r2SCAN+rVV10 predicts that ordered YTe<sub>0.5</sub>Se<sub>0.5</sub> (P6<sub>3</sub>/mmc) has a surface energy of the lowest termination of the easiest face of 0.83 J/m².
r2SCAN meta-GGA predicts that VMn8Si2B9 (Cmcm) has a surface energy of the lowest termination of the easiest face of 1.80 J/m², a work function of the lowest termination of the easiest face of 4.92 eV and a share of Si in the easiest face as seen from above of 88 %.
r2SCAN meta-GGA gives NbY<sub>3</sub>N<sub>4</sub> (Cmmm) a surface energy of the lowest termination of the easiest face of 1.02 J/m² and a work function of the lowest termination of the easiest face of 1.78 eV.
r2SCAN meta-GGA predicts that Y<sub>5</sub>O<sub>4</sub> (P6<sub>3</sub>/mmc) has a surface energy of the lowest termination of the easiest face of 0.93 J/m² and a work function of the lowest termination of the easiest face of 2.43 eV.
r2SCAN meta-GGA predicts that V<sub>2</sub>La<sub>3</sub>N<sub>6</sub> (I4/mmm) has a surface energy of the lowest termination of the easiest face of 0.79 J/m² and a work function of the lowest termination of the easiest face of 1.84 eV.
r2SCAN meta-GGA gives W<sub>6</sub>La<sub>2</sub>BaSi<sub>6</sub>C<sub>3</sub> (P4/mmm) a surface energy of the lowest termination of the easiest face of 0.15 J/m² and a work function of the lowest termination of the easiest face of 2.23 eV.
r2SCAN+rVV10 predicts that Sc<sub>6</sub>K<sub>2</sub>Te<sub>9</sub> (P6<sub>3</sub>/mcm) has a surface energy of the lowest termination of the easiest face of 0.29 J/m² and a work function of the lowest termination of the easiest face of 2.54 eV.
r2SCAN meta-GGA predicts that Nb<sub>3</sub>CaC<sub>4</sub> (R-3m) has a surface energy of the lowest termination of the easiest face of 1.04 J/m².
DFT (PBEsol) predicts that Ni<sub>2</sub>BaB<sub>2</sub> (Cmcm) has a surface energy of the lowest termination of the easiest face of 0.39 J/m² and a work function of the lowest termination of the easiest face of 2.77 eV.
r2SCAN meta-GGA predicts that Bi<sub>2</sub>Ru<sub>2</sub>Zr<sub>4</sub>Ba (P4/mmm) has a surface energy of the lowest termination of the easiest face of 0.37 J/m² and a work function of the lowest termination of the easiest face of 3.81 eV.
r2SCAN meta-GGA predicts that Sc<sub>12</sub>Cs<sub>2</sub>Ge<sub>3</sub>S<sub>12</sub> (C2/m) has a surface energy of the lowest termination of the easiest face of 0.25 J/m².
r2SCAN meta-GGA predicts that Zr<sub>2</sub>SrN<sub>3</sub> (P-3m1) has a surface energy of the lowest termination of the easiest face of 1.23 J/m² and a work function of the lowest termination of the easiest face of 3.20 eV.
r2SCAN meta-GGA predicts that SnPd<sub>2</sub>Ba (P6<sub>3</sub>/mmc) has a surface energy of the lowest termination of the easiest face of 0.64 J/m² and a work function of the lowest termination of the easiest face of 2.63 eV.
r2SCAN meta-GGA predicts that Ta<sub>2</sub>Hf<sub>3</sub>CsB<sub>12</sub> (Pbcm) has a surface energy of the lowest termination of the easiest face of 0.10 J/m².
r2SCAN meta-GGA gives Ru<sub>4</sub>LaRbAs<sub>4</sub> (P4/mmm) a surface energy of the lowest termination of the easiest face of 0.36 J/m² and a work function of the lowest termination of the easiest face of 0.92 eV.
r2SCAN meta-GGA gives Al<sub>2</sub>PtIr<sub>5</sub>Sc<sub>6</sub>CsTe<sub>2</sub> (P-4m2) a surface energy of the lowest termination of the easiest face of 0.26 J/m² and a work function of the lowest termination of the easiest face of 1.11 eV.
r2SCAN meta-GGA predicts that Al<sub>3</sub>BaSi (P4/mmm) has a surface energy of the lowest termination of the easiest face of 0.39 J/m² and a work function of the lowest termination of the easiest face of 2.14 eV.
r2SCAN meta-GGA gives Sc<sub>35</sub>BaAs<sub>25</sub>S<sub>10</sub> (Pmmm) a surface energy of the lowest termination of the easiest face of 0.46 J/m² and a work function of the lowest termination of the easiest face of 1.28 eV.
r2SCAN+rVV10 gives GaY<sub>4</sub>S<sub>3</sub> (I4/mmm) a surface energy of the lowest termination of the easiest face of 0.92 J/m² and a work function of the lowest termination of the easiest face of 3.10 eV.
r2SCAN meta-GGA gives PdSrBN (P4/nmm) a surface energy of the lowest termination of the easiest face of 0.65 J/m².
r2SCAN meta-GGA gives Sc<sub>2</sub>YSrSi<sub>2</sub>S<sub>2</sub> (Pmmn) a surface energy of the lowest termination of the easiest face of 0.39 J/m² and a work function of the lowest termination of the easiest face of 1.46 eV.
r2SCAN meta-GGA predicts that Rh<sub>2</sub>Hf<sub>7</sub>B<sub>11</sub> (Cmcm) (element: Rh) has a surface energy of the lowest termination of the easiest face of 1.65 J/m², a work function of the lowest termination of the easiest face of 4.06 eV and a share of Rh in the easiest face as seen from above of 73 %.
r2SCAN meta-GGA gives Sc2ZrN3 (P-3m1) a surface energy of the lowest termination of the easiest face of 1.47 J/m² and a work function of the lowest termination of the easiest face of 2.15 eV.
r2SCAN meta-GGA gives Cs<sub>2</sub>Zr<sub>7</sub>Ta<sub>2</sub>C<sub>6</sub>Bi<sub>4</sub> (P-3) a surface energy of the lowest termination of the easiest face of 0.06 J/m².
r2SCAN meta-GGA gives ThY<sub>3</sub>N<sub>4</sub> (Pm-3m) a surface energy of the lowest termination of the easiest face of 0.94 J/m² and a work function of the lowest termination of the easiest face of 1.69 eV.
r2SCAN+rVV10 predicts that Ta<sub>8</sub>CsTe<sub>12</sub> (P-1) has a surface energy of the lowest termination of the easiest face of 0.13 J/m² and a work function of the lowest termination of the easiest face of 3.10 eV.
r2SCAN meta-GGA gives Nb<sub>2</sub>LaC<sub>3</sub> (Immm) a surface energy of the lowest termination of the easiest face of 0.86 J/m².
r2SCAN meta-GGA gives Cu<sub>3</sub>Ce<sub>2</sub>Sr<sub>10</sub>O<sub>6</sub>N<sub>6</sub> (Immm) a surface energy of the lowest termination of the easiest face of 0.58 J/m² and a work function of the lowest termination of the easiest face of 1.89 eV.
r2SCAN meta-GGA predicts that Be<sub>4</sub>CoSi (F-43m) (element: Si) has a surface energy of the lowest termination of the easiest face of 1.50 J/m².
r2SCAN meta-GGA predicts that Al<sub>2</sub>Fe<sub>9</sub>B<sub>9</sub> (Cmcm) (element: Al) has a surface energy of the lowest termination of the easiest face of 1.14 J/m², a work function of the lowest termination of the easiest face of 4.05 eV and a share of Al in the easiest face as seen from above of 89 %.
r2SCAN+rVV10 predicts that BaRuGeO (P4/nmm) has a surface energy of the lowest termination of the easiest face of 0.64 J/m² and a work function of the lowest termination of the easiest face of 1.50 eV.
r2SCAN meta-GGA gives Ba2Au3Zn (P6/mmm) a surface energy of the lowest termination of the easiest face of 0.49 J/m².